compound & symmetry & case & functional & remark & result \\
\hline
MgO & - & substitutional zirconium on the magnesium site, net spin moment: 1 μB for charge +1, 2 μB for charge 0 & HSE06 hybrid DFT & from an extrapolated curve; such barriers missed their lab check, and real ones can be far lower & classical barrier for electron capture at charge state +1 (configuration-coordinate diagram) 0.07 eV; electron capture barrier from Marcus theory (initial charge state +1) 0.07 eV \\
ordered Hf0.5Zr0.5O2 & Pc & nitrogen in an interstitial position, net spin moment: 1 μB for charge 0, 0 μB for charge -1 & HISS & one vibration describes it poorly; the host also self-traps holes; such barriers missed their lab check, and real ones can be far lower & classical barrier for hole capture at charge state -1 (configuration-coordinate diagram) 0.50 eV; Marcus barrier for hole capture in charge state -1 0.27 eV \\
InGaZnO4 & P2/m & complex formed by a vacant zinc site and substitutional tin on the gallium site, cation-ordered structure, total magnetic moment 1 μB for q = +2 and 0 μB for q = +1 & HSE06 hybrid DFT & one charge is never the lowest (negative U); the carrier changes its orbital on the way; such barriers missed their lab check, and real ones can be far lower & classical barrier for electron capture at charge state +2 (configuration-coordinate diagram) 0.03 eV; electron capture barrier from Marcus theory (initial charge state +2) 0.05 eV; Marcus barrier for hole capture in charge state +1 0.03 eV \\
monoclinic HfO2 & P21/c & complex formed by a vacant oxygen site and substitutional aluminum on the hafnium site, O sublattice position coordinated by 3 Hf atoms, mean separation 2.08 Å, total spin magnetization 1 μB (charge state 0), 0 μB (charge state -1), metastable state of the -1 defect & r2SCAN meta-GGA & such barriers missed their lab check, and real ones can be far lower & classical barrier for electron capture at charge state 0 (configuration-coordinate diagram) 0.04 eV; electron capture barrier from Marcus theory (initial charge state 0) 0.05 eV \\
4H-SiC & P63mc & complex formed by the carbon self-interstitial and substitutional chlorine on the carbon site, h configuration on the C sublattice, M(q = +1) = 0 μ_B, M(q = 0) = 1 μ_B, with the q = +1 state metastable & DD-r2SCAN & it has rearranged away from the named sites; from an extrapolated curve; such barriers missed their lab check, and real ones can be far lower & classical barrier for electron capture at charge state +1 (configuration-coordinate diagram) 0.17 eV \\
m-ZrO2 & - & substitutional copper on the zirconium site, net spin moment: 1 μB for charge 0, 0 μB for charge -1 & HISS & the spin is unsure; a lower electronic state was found; the host also self-traps holes; from an extrapolated curve; such barriers missed their lab check, and real ones can be far lower & classical barrier for hole capture at charge state -1 (configuration-coordinate diagram) 0.00 eV \\
ZnO & - & substitutional arsenic on the zinc site, net spin moment: 0 μB for charge +3, 1 μB for charge +2 & DD-r2SCAN & one charge is never the lowest (negative U); from an extrapolated curve; such barriers missed their lab check, and real ones can be far lower & classical barrier for electron capture at charge state +3 (configuration-coordinate diagram) 0.09 eV; electron capture barrier from Marcus theory (initial charge state +3) 0.13 eV; Marcus barrier for hole capture in charge state +2 0.20 eV \\
sapphire (Al2O3) & - & substitutional mercury on the aluminum site, net spin moment: 1 μB for charge +2, 2 μB for charge +1 & DD-r2SCAN & such barriers missed their lab check, and real ones can be far lower & classical barrier for hole capture at charge state +1 (configuration-coordinate diagram) 0.00 eV; Marcus barrier for hole capture in charge state +1 0.00 eV \\
GaN & - & complex formed by substitutional cadmium on the gallium site and substitutional calcium on the gallium site, net spin moment: 1 μB for charge +1, 0 μB for charge 0 & HSE06 hybrid DFT & the spin is unsure; may be a broken-symmetry spin state; such barriers missed their lab check, and real ones can be far lower & classical barrier for hole capture at charge state 0 (configuration-coordinate diagram) 0.06 eV \\